Computed values

With optB88-vdW//rev-vdW-DF2, we obtain for the elementary step HCOOH* → HCOO* + H* on C6H6-covered Mo(321) with 1.2 preadsorbed C6H6 per nm² (1.67 nm² surface supercell) (remark: the same calculation in rev-vdW-DF2 missed its lab check on clean surfaces' barriers; any barrier to entering the layer is left out) an apparent activation barrier, referenced to the gas-phase reactant of -1.31 eV.
With r2SCAN+rVV10//rev-vdW-DF2, we obtain for the reaction Ru(EtCp)2* → Ru(cyclo[C(CH2CH3)CCHCHCH])(EtCp)* + H* on Ru(10-15) precovered with 5.9 O per nm² (1.69 nm² cell) (remark: the same calculation in rev-vdW-DF2 missed its lab check on clean surfaces' barriers; the layer rearranges into a higher form than its reference, and a lower one may exist; the search may have missed a lower arrangement of the layer) an apparent activation barrier, referenced to the gas-phase reactant of -1.56 eV.